| Formula | Space group | Case | Theory | Result |
|---|---|---|---|---|
| Rh$_{2}$CuSi | Fm-3m, cubic | - | PBEsol+DMFT | maximum long-time d-shell magnetic moment in the paramagnetic phase 0.052 Bohr magnetons; instantaneous d-shell moment (maximum over sites) 1.156 Bohr magnetons |
| PdNiSn$_{4}$ | P4/mmm, tetragonal | (1 0 1) face, 3.7 Å film | PBEsol+DMFT | maximum long-time d-shell magnetic moment in the paramagnetic phase 0.084 Bohr magnetons; instantaneous d-shell moment (maximum over sites) 0.969 Bohr magnetons; m*/m$_{band}$ 1.106 |
| MnIn$_{2}$HfO$_{6}$ | R3, rhombohedral | neutral Hf antisite on the Mn site (Hf$_\text{Mn}$), 40-atom cell | PBEsol+DMFT | maximum long-time d-shell magnetic moment in the paramagnetic phase 4.841 Bohr magnetons; instantaneous d-shell moment (maximum over sites) 4.857 Bohr magnetons |
| PdPb2 | I4/mcm | - | PBEsol+DMFT | maximum long-time d-shell magnetic moment in the paramagnetic phase 0.019 Bohr magnetons; instantaneous d-shell moment (maximum over sites) 0.668 Bohr magnetons; m*/m$_{band}$ 1.008 |
| La$_{4}$FeCo$_{3}$Sn$_{4}$N$_{4}$ | I-42m, tetragonal | - | PBEsol+DMFT | maximum long-time d-shell magnetic moment in the paramagnetic phase 2.128 Bohr magnetons; instantaneous d-shell moment (maximum over sites) 2.435 Bohr magnetons |
| Cr$_{4}$SnS$_{8}$ | F-43m, cubic | (0 0 1) face, 5.0 Å film | PBEsol+DMFT | maximum long-time d-shell magnetic moment in the paramagnetic phase 3.077 Bohr magnetons; instantaneous d-shell moment (maximum over sites) 3.304 Bohr magnetons |
| FeAlF6 | P-31c | neutral Fe-on-Al antisite, 48-atom cell | PBEsol+DMFT | maximum long-time d-shell magnetic moment in the paramagnetic phase 4.811 Bohr magnetons; instantaneous d-shell moment (maximum over sites) 4.829 Bohr magnetons |
| H$_{4}$FeO$_{2}$Br$_{2}$ | C2/m, monoclinic | neutral vacant O site (Va$_\text{O}$), 36-atom cell | PBEsol+DMFT | maximum long-time d-shell magnetic moment in the paramagnetic phase 3.869 Bohr magnetons; instantaneous d-shell moment (maximum over sites) 3.887 Bohr magnetons |
| LaNiO$_{2}$ | P4/mmm, tetragonal | Sn dopant on a Ni site (Sn$_\text{Ni}$), 1 in 8 | PBEsol+DMFT | maximum long-time d-shell magnetic moment in the paramagnetic phase 0.928 Bohr magnetons; instantaneous d-shell moment (maximum over sites) 1.128 Bohr magnetons |
| TiCrAl$_{6}$ | P4/mmm, tetragonal | neutral Cr antisite on the Al site (Cr$_\text{Al}$) (next to 8 Al, 2 Cr and 2 Ti), 32-atom cell | PBEsol+DMFT | maximum long-time d-shell magnetic moment in the paramagnetic phase 2.492 Bohr magnetons; instantaneous d-shell moment (maximum over sites) 3.038 Bohr magnetons |
| CoNi$_{2}$Zn | R-3m, rhombohedral | (11-20) face, 5.0 Å film | PBEsol+DMFT | maximum long-time d-shell magnetic moment in the paramagnetic phase 1.520 Bohr magnetons; instantaneous d-shell moment (maximum over sites) 1.831 Bohr magnetons; m*/m$_{band}$ 3.472 |
| Mg$_{3}$La$_{2}$Co$_{2}$ | C2/m, monoclinic | (1 0 0) face, 14.9 Å film | PBEsol+DMFT | maximum long-time d-shell magnetic moment in the paramagnetic phase 0.368 Bohr magnetons; instantaneous d-shell moment (maximum over sites) 1.473 Bohr magnetons; m*/m$_{band}$ 1.384 |